{"formula": "(10-13)-oriented hexagonal Lu3Al surface", "sg": "P63/mmc, No. 194", "xc": "DFT-r2SCAN", "surface energy [J m-2]": 1.27}
{"formula": "Sc2AgTl", "sg": "Fm-3m", "case": "(211) surface", "xc": "r2SCAN+rVV10", "surface energy [J m-2]": 1.43}
{"formula": "(100)-oriented tetragonal TiZnAl2 surface", "sg": "P4/mmm, No. 123", "xc": "r2SCAN+rVV10", "surface energy [J m-2]": 2.02}
{"formula": "(011)-oriented orthorhombic SrGa2Te4 surface", "sg": "Cccm, No. 66", "xc": "r2SCAN+rVV10", "surface energy [J m-2]": 0.33}
{"formula": "(100)-oriented cubic SrSn3Se4 surface", "sg": "Pm-3m, No. 221", "xc": "r2SCAN+rVV10", "surface energy [J m-2]": 0.37}
{"formula": "(210)-oriented tetragonal V3P surface", "sg": "P42/n, No. 86", "xc": "DFT-r2SCAN", "surface energy [J m-2]": 2.54}
{"formula": "(110)-oriented cubic dysprosium stannate surface", "sg": "Fd-3m, No. 227", "xc": "DFT-r2SCAN", "surface energy [J m-2]": 2.17}
{"formula": "(11-20)-oriented rhombohedral CdGa4P4S surface", "sg": "R3m, No. 160", "xc": "r2SCAN+rVV10", "surface energy [J m-2]": 0.92}
{"formula": "Lu2MgSe4", "sg": "Fd-3m", "case": "(310) surface", "xc": "r2SCAN+rVV10", "surface energy [J m-2]": 0.83}
{"formula": "(01-15)-oriented rhombohedral bismuth antimonide surface", "sg": "R3m, No. 160", "xc": "r2SCAN+rVV10", "surface energy [J m-2]": 0.45}
{"formula": "(105)-oriented tetragonal ThRu2Si2 surface", "sg": "I4/mmm, No. 139", "xc": "DFT-r2SCAN", "surface energy [J m-2]": 1.88}
{"formula": "Zr3Ag4", "sg": "I4/mmm", "case": "(001) surface", "xc": "DFT-r2SCAN", "surface energy [J m-2]": 1.39}